Computed values

compound	system	functional	remark	result
aqueous oxidation of the Si-H bond of Si-H on the dimer of a nine-atom cage cut from Si(100) and capped with H (a cluster model of silicon) by H2SO5	3 further explicit waters, etchant at 1 mol/L, its parts already together, one-step oxidation	PBE0-D3(BJ)/SMD//B3LYP-D4	this method missed its lab check	Gibbs energy change ΔG for forming the prereaction complex from the separated reactants at 25 °C 25.3 kJ mol⁻¹; free-energy barrier relative to infinitely separated reactants, Si-O forms, H-O forms, Si-H breaks, O-O breaks, H transfer, 25 °C 100.7 kJ mol⁻¹; ΔG of the product complex vs. separated reactants (25 °C) -391.6 kJ mol⁻¹
Si-Ge bond breaking by OH⁻(aq) in SiGe modeled as a Si(OH)3-Ge(GeH3)3 cluster	3 further explicit waters, etchant at 1 mol/L, associative path	PBE0-D3(BJ)/SMD//B3LYP-D4	this method missed its lab check	Gibbs energy change ΔG for forming the prereaction complex from the separated reactants at 25 °C -20.5 kJ mol⁻¹; ΔG‡(TS1) vs. separated reactants (Si–O formation, 25 °C) 39.8 kJ mol⁻¹; ΔG for forming the first intermediate, an adduct, from the separate reactants at 25 °C 4.1 kJ mol⁻¹; second-intermediate free energy referenced to the free reactants (bond broken, entering group bonded to the centre, 25 °C) -60.2 kJ mol⁻¹; free energy of the H-transfer transition state TS3 relative to the isolated reactants at 25 °C -36.2 kJ mol⁻¹; ΔG of the product complex vs. separated reactants (25 °C) -84.3 kJ mol⁻¹
Si-C scission of SiF3-CH2OH by HF2⁻ in water, modelling a low-k film before or after plasma exposure	3 further explicit waters, etchant at 1 mol/L, associative path	PBE0-D3(BJ)/SMD//B3LYP-D4	this method missed its lab check	Gibbs energy change ΔG for forming the prereaction complex from the separated reactants at 25 °C 25.5 kJ mol⁻¹; ΔG for forming the first intermediate, an adduct, from the separate reactants at 25 °C -17.9 kJ mol⁻¹; ΔG(TS2, Si–F formation + H transfer) vs. separated reactants at 25 °C 10.8 kJ mol⁻¹; free energy of intermediate 2 (an adduct) with respect to the isolated reactants at 25 °C 3.3 kJ mol⁻¹; TS3 ΔG relative to infinitely separated reactants, Si-C cleavage and H transfer, 25 °C 94.5 kJ mol⁻¹; ΔG of the product complex vs. separated reactants (25 °C) -118.5 kJ mol⁻¹
the aqueous cleavage of the Ti-O bond of Ti(OH)3-OTi(OH)3 (a cluster model of TiO2) by HF2⁻	1 further explicit water, etchant at 1 mol/L, a path on which the metal first binds the new group	PBE0-D3(BJ)/SMD//B3LYP-D4	this method missed its lab check; includes the metal's uptake of water; the metal may hold too few waters; with so few waters the separated reactants lie too high, so the etchant seems too reactive; forms with a further bridge, which can be much lower, were left out	Gibbs energy change ΔG for forming the prereaction complex from the separated reactants at 25 °C -5.7 kJ mol⁻¹; ΔG‡(TS1) vs. separated reactants (Ti–F formation, 25 °C) 19.8 kJ mol⁻¹; ΔG for forming the first intermediate, with the bond unbroken and a new non-water ligand on the metal, from the separate reactants at 25 °C -26.4 kJ mol⁻¹; Gibbs free energy of TS2 (Ti–F bond formation) relative to the separated reactants at 25 °C -2.1 kJ mol⁻¹; ΔG(IM2) relative to isolated reactants (bond unbroken, new metal-bound group other than H₂O, T = 25 °C) -48.0 kJ mol⁻¹; relative Gibbs energy of TS3 (Ti-O scission, 25 °C, separated reactants = 0) 3.0 kJ mol⁻¹
aqueous cleavage of the Ge-Si bond of GeH2-Si on an edge of a ten-atom cage cut from silicon and capped with H, as on a (100) face, with Si elsewhere (a cluster model of SiGe) by F⁻	3 further explicit waters, etchant at 1 mol/L, direct path with no adduct	r²SCAN-D4/SMD//B3LYP-D4	this method missed its lab check	Gibbs energy change ΔG for forming the prereaction complex from the separated reactants at 25 °C 31.1 kJ mol⁻¹; Gibbs energy of the first transition state relative to the separated reactants (Ge-F forms, Ge-O forms and Ge-Si breaks, 25 °C) 155.5 kJ/mol; Gibbs free energy change from the separated reactants to the bond-cleaved intermediate bearing a new group on the central atom at 25 °C 149.2 kJ mol⁻¹; free-energy change from the separated reactants to the second transition state (Ge–F bond scission accompanied by hydrogen transfer) at 25 °C 144.7 kJ mol⁻¹; ΔG of the product complex vs. separated reactants (25 °C) 74.2 kJ mol⁻¹
Ge–N hydrolysis step in wet etching of surface-oxidized germanium nitride by aqueous acid (H3O⁺ on the GeF3-NH2 cluster)	3 further explicit waters, etchant at 1 mol/L, associative path	PBE0-D3(BJ)/SMD//B3LYP-D4	this method missed its lab check	Gibbs energy change ΔG for forming the prereaction complex from the separated reactants at 25 °C 29.0 kJ mol⁻¹; ΔG‡(TS1) vs. separated reactants (Ge–O formation, 25 °C) 33.1 kJ mol⁻¹; ΔG for forming the first intermediate, an adduct, from the separate reactants at 25 °C 13.4 kJ mol⁻¹; free energy of intermediate 2 (an adduct) with respect to the isolated reactants at 25 °C -24.0 kJ mol⁻¹; Gibbs free energy of TS3 (Ge-O bond formation) relative to the separated reactants at 25 °C -9.3 kJ mol⁻¹; G_rel of the 3rd intermediate (adduct, T = 25 °C, zero at isolated reactants) -59.5 kJ mol⁻¹
the aqueous cleavage of the Si-N bond of SiF3-NHSi(CH3)3 (a cluster model of SiCN) by water (helped by H3PO4)	3 further explicit waters, etchant at 1 mol/L, associative path	r²SCAN-D4/SMD//B3LYP-D4	this method missed its lab check	Gibbs energy change ΔG for forming the prereaction complex from the separated reactants at 25 °C 21.9 kJ mol⁻¹; ΔG‡(TS1) vs. separated reactants (Si–O formation, 25 °C) 32.1 kJ mol⁻¹; ΔG for forming the first intermediate, an adduct, from the separate reactants at 25 °C 19.2 kJ mol⁻¹; Gibbs free energy of the second transition state (H transfer) relative to the separated reactants at 25 °C 13.1 kJ mol⁻¹; free energy of intermediate 2 (an adduct) with respect to the isolated reactants at 25 °C -22.0 kJ mol⁻¹; Gibbs free energy of TS3 (Si-O bond formation) relative to the separated reactants at 25 °C -2.6 kJ mol⁻¹
the aqueous cleavage of the Hf-O bond of Hf(OH)3-OHf(OH)3 (a cluster model of HfO2) by water	no further explicit waters, etchant at 1 mol/L, hydrolysis	r²SCAN-D4/SMD//B3LYP-D4	this method missed its lab check; includes the metal's uptake of water; the metal may hold too few waters; forms with a further bridge, which can be much lower, were left out	Gibbs energy change ΔG for forming the prereaction complex from the separated reactants at 25 °C -19.3 kJ mol⁻¹; ΔG‡ (Hf–O cleavage, 25 °C, vs. separated reactants) 30.7 kJ mol⁻¹; ΔG of the product complex vs. separated reactants (25 °C) 27.8 kJ mol⁻¹
attack by H2O2, with retention of its O–O bond, that ruptures the Ge–O bond of a GeH(SiH3)2-OH cluster representing SiGe in aqueous medium	3 further explicit waters, etchant at 1 mol/L, direct path with no adduct	PBE0-D3(BJ)/SMD//B3LYP-D4	this method missed its lab check	Gibbs energy change ΔG for forming the prereaction complex from the separated reactants at 25 °C 20.7 kJ mol⁻¹; G(TS) − G(separated reactants) at 25 °C for forming Ge-O, breaking Ge-O and transferring 4 H 81.5 kJ mol⁻¹; ΔG of the product complex vs. separated reactants (25 °C) 16.4 kJ mol⁻¹
aqueous oxidation of the Ge-Ge bond of GeH3-GeH3 (a cluster model of germanium) by ClO⁻	3 further explicit waters, etchant at 1 mol/L, one-step oxidation	r²SCAN-D4/SMD//B3LYP-D4	this method missed its lab check	Gibbs energy change ΔG for forming the prereaction complex from the separated reactants at 25 °C 31.9 kJ mol⁻¹; Gibbs energy of the transition state relative to the separated reactants (2 Ge-O bonds form, Ge-Ge breaks and O-Cl breaks, 25 °C) 86.8 kJ/mol; ΔG of the product complex vs. separated reactants (25 °C) -302.0 kJ mol⁻¹
aqueous cleavage of the Si-O bond of Si((CH2)3NH2)(OH)2-OSiH3 (a cluster model of a low-k film or a silane's monolayer) by water (helped by H3PO4)	3 further explicit waters, etchant at 1 mol/L, associative path	ωB97M-V/SMD//B3LYP-D4	this method missed its lab check	Gibbs energy change ΔG for forming the prereaction complex from the separated reactants at 25 °C -26.3 kJ mol⁻¹; Gibbs free energy change for forming the intermediate adduct from the separated reactants at 25 °C 35.0 kJ mol⁻¹; free-energy change from the separated reactants to the second transition state (Si–O bond scission accompanied by hydrogen transfer) at 25 °C 39.3 kJ mol⁻¹; ΔG of the product complex vs. separated reactants (25 °C) -17.8 kJ mol⁻¹
aqueous reaction of H3PO4 with B(OH)F-OSi(OH)3 (a model cluster for borosilicate glass) that breaks the B–O bond	3 further explicit waters, etchant at 1 mol/L, associative path	r²SCAN-D4/SMD//B3LYP-D4	this method missed its lab check	Gibbs energy change ΔG for forming the prereaction complex from the separated reactants at 25 °C 2.0 kJ mol⁻¹; free energy of intermediate 2 (an adduct) with respect to the isolated reactants at 25 °C 15.2 kJ mol⁻¹
water attack on cluster-modeled Sc2O3 (Sc(OH)F(H2O)-OSc(OH)2(H2O)) with Sc-O bond rupture in aqueous solution	3 further explicit waters, in pure water, hydrolysis	PBE0-D3(BJ)/SMD//B3LYP-D4	this method missed its lab check; includes the metal's uptake of water; the metal may hold too few waters; forms with a further bridge, which can be much lower, were left out	Gibbs energy change ΔG for forming the prereaction complex from the separated reactants at 25 °C -57.0 kJ mol⁻¹; ΔG‡ (Sc–O cleavage, 25 °C, vs. separated reactants) -24.2 kJ mol⁻¹; ΔG of the product complex vs. separated reactants (25 °C) -38.2 kJ mol⁻¹
cleavage of the Si–N bond of SiF2-NH in cyclic SiF2NH(SiH2NH)3, a cluster model for silicon nitride, by aqueous HF2⁻	3 further explicit waters, etchant at 1 mol/L, associative path	LC-ωPBE-D3(BJ)/SMD//B3LYP-D4	this method missed its lab check	Gibbs energy change ΔG for forming the prereaction complex from the separated reactants at 25 °C 22.5 kJ mol⁻¹; ΔG‡(TS1) vs. separated reactants (Si–F formation, 25 °C) 37.2 kJ mol⁻¹; ΔG for forming the first intermediate, an adduct, from the separate reactants at 25 °C 10.5 kJ mol⁻¹; G_rel of the 2nd TS (2 H transfers, T = 25 °C, zero at isolated reactants) 26.2 kJ mol⁻¹; free energy of intermediate 2 (an adduct) with respect to the isolated reactants at 25 °C 2.1 kJ mol⁻¹; G_rel of the 3rd intermediate (adduct, T = 25 °C, zero at isolated reactants) 2.4 kJ mol⁻¹
aqueous Y-O scission with H3PO4 as the etching species (YF2(H2O)-OY(OH)2(H2O) cluster for Y2O3)	3 further explicit waters, etchant at 1 mol/L, a path on which the metal first binds the new group	r²SCAN-D4/SMD//B3LYP-D4	this method missed its lab check; includes the metal's uptake of water; the metal may hold too few waters; forms with a further bridge, which can be much lower, were left out	Gibbs energy change ΔG for forming the prereaction complex from the separated reactants at 25 °C -141.6 kJ mol⁻¹; ΔG‡(TS1) vs. separated reactants (Y–O formation, 25 °C) -137.3 kJ mol⁻¹; ΔG for forming the first intermediate, with the bond unbroken and a new non-water ligand on the metal, from the separate reactants at 25 °C -172.7 kJ mol⁻¹; Gibbs free energy of TS2 (Y–O bond formation) relative to the separated reactants at 25 °C -156.8 kJ mol⁻¹; ΔG(IM2) relative to isolated reactants (bond unbroken, new metal-bound group other than H₂O, T = 25 °C) -178.0 kJ mol⁻¹; ΔG of the product complex vs. separated reactants (25 °C) -146.8 kJ mol⁻¹
the aqueous cleavage of the Si-Cl bond of Si(OSiH3)(OH)2-Cl (a cluster model of SiO2 with leftover Cl) by HF	3 further explicit waters, etchant at 1 mol/L, associative path	DLPNO-CCSD(T)/CBS//B3LYP-D4 plus ωB97M-V/SMD solvation	this method missed its lab check	Gibbs energy change ΔG for forming the prereaction complex from the separated reactants at 25 °C 20.3 kJ mol⁻¹
wet-chemical Ge-Si bond oxidation in SiGe (Ge(SiH3)3-SiH3 cluster) by aqueous H2O2 containing HCl	3 further explicit waters, etchant at 1 mol/L, its parts already together, one-step oxidation	LC-ωPBE-D3(BJ)/SMD//B3LYP-D4	this method missed its lab check	Gibbs energy change ΔG for forming the prereaction complex from the separated reactants at 25 °C 32.4 kJ mol⁻¹; transition-state Gibbs free energy relative to separated reactants, Ge-O and Si-O formation, Ge-Si and O-O cleavage and H transfer at 25 °C 160.4 kJ mol⁻¹; ΔG of the product complex vs. separated reactants (25 °C) -404.2 kJ mol⁻¹
the aqueous cleavage of the Si-C bond of Si(OSiH3)(OH)2-CH3 (a cluster model of a low-k organosilicate) by HF with H3O⁺	3 further explicit waters, etchant at 1 mol/L, its parts already together, associative path	ωB97M-V/SMD//B3LYP-D4	this method missed its lab check	Gibbs energy change ΔG for forming the prereaction complex from the separated reactants at 25 °C 25.4 kJ mol⁻¹; Gibbs free energy difference ΔG at 25 °C of transition state 1 (Si-F formation accompanied by H transfer) with respect to the sum of the isolated reactants 47.7 kJ mol⁻¹; Gibbs free energy change for forming the intermediate adduct from the separated reactants at 25 °C 22.4 kJ mol⁻¹; ΔG(25 °C) for separated reactants → TS2 (2 H transfers accompanying Si–C cleavage) 157.8 kJ mol⁻¹; ΔG of the product complex vs. separated reactants (25 °C) -84.4 kJ mol⁻¹
HF2⁻-induced Si-H bond rupture in the Si(GeH3)3-H cluster of SiGe, with NH4⁺, in water	3 further explicit waters, etchant at 1 mol/L, its parts already together, associative path	ωB97M-V/SMD//B3LYP-D4	this method missed its lab check	Gibbs energy change ΔG for forming the prereaction complex from the separated reactants at 25 °C 24.3 kJ mol⁻¹; Gibbs free energy change for forming the intermediate adduct from the separated reactants at 25 °C 66.7 kJ mol⁻¹; free energy of the second transition state (Si–H bond breaking and hydrogen transfer) with respect to the isolated reactants at 25 °C 88.7 kJ mol⁻¹; ΔG of the product complex vs. separated reactants (25 °C) -32.6 kJ mol⁻¹
rupture of the Si–N linkage upon H2F3⁻ attack on Si(NHSiH3)(OH)2–NHSiH3 (a molecular model of silicon nitride) in aqueous media	3 further explicit waters, etchant at 1 mol/L, associative path	r²SCAN-D4/SMD//B3LYP-D4	this method missed its lab check	Gibbs energy change ΔG for forming the prereaction complex from the separated reactants at 25 °C 1.4 kJ mol⁻¹; Gibbs free energy difference ΔG at 25 °C of transition state 1 (Si-F formation accompanied by H transfer) with respect to the sum of the isolated reactants 42.8 kJ mol⁻¹; Gibbs free energy change for forming the intermediate adduct from the separated reactants at 25 °C -14.8 kJ mol⁻¹; Gibbs free energy of TS2 (Si–N bond cleavage) relative to the separated reactants at 25 °C -7.4 kJ mol⁻¹; ΔG of the product complex vs. separated reactants (25 °C) -58.0 kJ mol⁻¹
aqueous In-N scission with HCl as the etching species (In(OH)F(H2O)-NHIn(OH)2(H2O) cluster for InN)	3 further explicit waters, etchant at 1 mol/L, its parts already together, a path on which the metal first binds the new group	r²SCAN-D4/SMD//B3LYP-D4	this method missed its lab check; includes the metal's uptake of water; the metal may hold too few waters; forms with a further bridge, which can be much lower, were left out	Gibbs energy change ΔG for forming the prereaction complex from the separated reactants at 25 °C -95.4 kJ mol⁻¹; Gibbs free energy change from the separated reactants to the bond-intact intermediate bearing a new non-water ligand on the metal center at 25 °C -114.6 kJ mol⁻¹; free-energy change from the separated reactants to the second transition state (In–N bond scission accompanied by hydrogen transfer) at 25 °C -55.7 kJ mol⁻¹; ΔG of the product complex vs. separated reactants (25 °C) -127.5 kJ mol⁻¹
the aqueous oxidation of the Si-Si bond of SiF3-Si(GeH3)3 (a cluster model of SiGe) by HO2⁻	3 further explicit waters, etchant at 1 mol/L, multistep oxidation	ωB97M-V/SMD//B3LYP-D4	this method missed its lab check	Gibbs energy change ΔG for forming the prereaction complex from the separated reactants at 25 °C 16.7 kJ mol⁻¹; Gibbs free energy change for forming the intermediate adduct from the separated reactants at 25 °C -55.2 kJ mol⁻¹; Gibbs energy at 25 °C of the second activated complex (formation of Si–O, scission of Si–Si and O–O, transfer of hydrogen) taking the separated reactants as zero -16.9 kJ mol⁻¹; ΔG of the product complex vs. separated reactants (25 °C) -578.3 kJ mol⁻¹
oxidation of the Si–Si bond in the silicon cluster model SiF3-SiH(SiH3)2 by HO2⁻ in aqueous solution	3 further explicit waters, etchant at 1 mol/L, multistep oxidation	ωB97M-V/SMD//B3LYP-D4	this method missed its lab check	Gibbs energy change ΔG for forming the prereaction complex from the separated reactants at 25 °C 11.3 kJ mol⁻¹; Gibbs free energy change for forming the intermediate adduct from the separated reactants at 25 °C -59.9 kJ mol⁻¹; Gibbs energy at 25 °C of the second activated complex (formation of Si–O, scission of Si–Si and O–O, transfer of hydrogen) taking the separated reactants as zero -16.1 kJ mol⁻¹; ΔG of the product complex vs. separated reactants (25 °C) -588.0 kJ mol⁻¹
attack of H3PO4(aq) that breaks the Si–N bond of SiF3-N(SiH3)2 (a cluster representing silicon nitride)	6 further explicit waters, etchant at 1 mol/L, associative path	LC-ωPBE-D3(BJ)/SMD//B3LYP-D4	this method missed its lab check	Gibbs energy change ΔG for forming the prereaction complex from the separated reactants at 25 °C 29.5 kJ mol⁻¹; Gibbs free energy difference ΔG at 25 °C of transition state 1 (Si-O formation accompanied by H transfer) with respect to the sum of the isolated reactants 32.4 kJ mol⁻¹; ΔG for forming the first intermediate, an adduct, from the separate reactants at 25 °C 0.8 kJ mol⁻¹; Gibbs free energy of the second transition state (H transfer) relative to the separated reactants at 25 °C 31.3 kJ mol⁻¹; free energy of intermediate 2 (an adduct) with respect to the isolated reactants at 25 °C 6.7 kJ mol⁻¹; relative Gibbs energy of TS3 (Si-N scission, 25 °C, separated reactants = 0) 30.4 kJ mol⁻¹